Calculated properties

With ωB97X-D3(BJ), we obtain for gaseous RhCl3F3 (remark: a ground state's spin is unsure; a species has a lower, rearranged form) a dipole moment of 2.00 D.
Calculations on gaseous MoO(Si(OH)3)Cl3 with ωB97X-D3(BJ) (remark: a species has a lower, rearranged form) yield a dipole moment of 1.29 D.